Calculations on a defect pair of a titanium-for-zirconium substitution and an yttrium-for-zirconium substitution (TiZr–YZr) in baddeleyite (zirconium oxide) (charge 0, spin 1/2, about C1 symmetry, nucleus: O with 3 Zr at 2.06 to 2.15 Å, 2.7 Å from the atom with the most spin) with HSE06 (remark: a lower, rearranged state exists) yield a p-orbital spin population in the atom's PAW sphere of 0.025 electrons.